DFT results

When CaMg2AsP (space group P3m1) (1 + 1 superlattice) is calculated with PET-MAD-S 1.6 (machine-learned potential), the bulk modulus B_0 is 54 GPa.
We ran SevenNet-l3i5 (machine-learned potential) on W2Rh (space group Fd-3m) (on the lattice of Cr2Rh) and found that its lowest q = 0 optical phonon frequency ν_opt (minus sign if imaginary) is -98.82 cm-1.
We ran MACE-MPA-0 (machine-learned potential) on ordered BaSn₀.₅Ge₀.₅ (space group No. 38) (remark: without LO-TO splitting) and found that its highest-frequency Γ mode without LO–TO splitting is 143 cm-1.
When SnAu (space group No. 191) is calculated with PBEsol, the lowest q = 0 optical phonon frequency ν_opt (minus sign if imaginary) is -40.15 cm-1.
We ran LDA on sulfur(IV) oxide (space group No. 26) and found that its calculated smallest direct gap is 4.529 eV.
When GaK₄Br₅ (space group No. 79) is calculated with r2SCAN, the formation enthalpy is -1.8 eV per atom.
We ran HSEsol on Al₂CuAg (space group No. 47) and found that its DOS within ~0.2 eV of E_F is 0.260 states/eV per atom and its Fermi-surface average of v_F is 11.34 10⁵ m/s.
We ran PBEsol on B2 titanium monoaluminide and found that its cell volume per atom is 16 Å³/atom.
We ran mTASK on In₃SbP₂As₂ (space group No. 38) (cell parameters taken from In₃GaP₂As₂) and found that its DOS within ~0.2 eV of E_F is 0.186 states/eV per atom.
We ran HSE06 on ordered Cs₀.₅K₀.₅AlPb (space group No. 99) (remark: without LO-TO splitting) and found that its highest-frequency Γ mode without LO–TO splitting is 250 cm-1.
We ran PBEsol on Ba3Y4O9 (space group R3) and found that its formation enthalpy is -3.3 eV per atom.
When SnZn₂Hf₂ (space group No. 65) is calculated with r2SCAN+rVV10+SOC, the cell volume per atom is 18 Å³/atom.
When CoPt₂Mg (space group No. 12) is calculated with r2SCAN, the DOS within ~0.4 eV of E_F is 0.575 states/eV per atom, the spin polarisation in the vicinity of the Fermi level is -46.45 %, the maximum zone-centre vibrational frequency of the computational cell is 357.1 cm-1 and the highest spin moment of any atom is 2.134 Bohr magnetons.
We ran BEEF-vdW on In4NAs2Sb (space group I-4) (remark: without LO-TO splitting) and found that its highest-frequency Γ mode without LO–TO splitting is 417 cm-1.
When cesium hexafluoroaurate(V) (space group No. 166) is calculated with PBEsol, the static dielectric constant κ is 5.
When Cs₄OCl₂ (space group No. 139) is calculated with PBEsol, the crystal density is 3.704 g/cc, the average nearest-neighbor distance ⟨d_NN⟩ is 2.993 Å, the length of lattice vector a is 5.685 Å, the c lattice constant is 17.16 Å and the average distance from the Cs site to its first coordination shell is 2.806 Å.
When Al₃Ga₃TeSe₂S₃ (space group No. 157) (under biaxial strain of +2% in the (0001) plane) is calculated with PET-OMat-S+D3(BJ) (machine-learned potential), the cell volume per atom is 24 Å³/atom.
We ran PBEsol on RhNaSe₂ (space group No. 164) and found that its bulk modulus B_0 is 60 GPa.
When In₂Au₂MgSr (space group No. 164) is calculated with PBEsol, the elastic stiffness constant C33 is 63.78 GPa, the elastic stiffness constant C44 is 18.82 GPa, the Hill-averaged Poisson ratio is 0.338, the v_L (polycrystal) is 3.183 km s⁻¹, the v_t (polycrystal) is 1.573 km s⁻¹ and the Debye temperature Θ_D from the average sound velocity is 183.3 K.
We ran r2SCAN on ordered ZnS₀.₅Se₀.₅ (space group No. 115) (under biaxial strain of +2.4% in the (001) plane) and found that its E(ε) − E(0) is 6.307 meV per atom and its avg. in-plane stress (+ = tension) is 1.950 GPa.
We ran PET-OMat-S (machine-learned potential) on ordered TiIn₀.₅Ga₀.₅ (space group No. 123) and found that its cell volume per atom is 18 Å³/atom.
When BaAl2O4 (space group C2) (-3.6% uniaxial strain along [001], other dimensions held) is calculated with PBEsol (remark: doubtful), the minimum distance from Ba to its nearest neighbors is 2.657 Å.
When ordered Cs₀.₅Rb₀.₅LaO₂ (space group No. 187) (under biaxial strain of +3% in the (0001) plane) is calculated with HSE06, the calculated electronic band gap is 4.5 eV.
We ran PET-OMAD-S (machine-learned potential) on ordered Ge₀.₂Si₀.₈C (space group No. 119) and found that its cell volume per atom is 11 Å³/atom.